Computed values

InAuAt₄ (I4̄) by PET-MAD-S 1.6 (machine-learned potential) → C44 7.64 GPa, isotropic Poisson ratio (VRH) 0.326, longitudinal sound velocity v_l (polycrystalline) 1.423 km s⁻¹, polycrystalline transverse sound velocity 0.722 km s⁻¹, Debye temperature Θ_D from the average sound velocity 69.13 K
ZrNbMoP3 (R3) by PBEsol → C44 182.2 GPa, isotropic Poisson ratio (VRH) 0.241, longitudinal sound velocity v_l (polycrystalline) 7.267 km s⁻¹, polycrystalline transverse sound velocity 4.246 km s⁻¹, Debye temperature Θ_D from the average sound velocity 558.4 K